Simulation summary

When a surface Si atom (bonded to 3 Si, and to Cl and Mo of the adsorbate; 0.4 Å below the adsorbate-free surface's top heavy atom) beside reacted MoCl5 (split into Cl3Mo (on Si) and 2 × Cl (on Si)) on bare Si(100), with buckled dimers (p(2×2)) (coverage 0.85 per nm²) is calculated with PBEsol ΔSCF on r²SCAN+rVV10 geometries (remark: its lab check passed, but had no case like this; other products may be lower), the Si 2p3/2 binding energy (referenced to the vacuum level of the adsorbate-free surface, calibrated to one measured line) is 104.88 eV and the ΔBE(Si 2p3/2) vs. the substrate peak is 0.53 eV. We ran PBEsol ΔSCF on r²SCAN+rVV10 geometries on a surface Si atom (bonded to 3 N, and to N of the adsorbate; 0.3 Å below the adsorbate-free surface's top heavy atom) beside intact adsorbed N2O on bare β-Si3N4(0001) (coverage 0.67 per nm²) (remark: its lab check passed, but had no case like this; the surface is metastable, as it has a lower form) and found that its Si 2p3/2 binding energy (referenced to the vacuum level of the adsorbate-free surface, calibrated to one measured line) is 107.24 eV and its ΔBE(Si 2p3/2) vs. the substrate peak is 0.52 eV.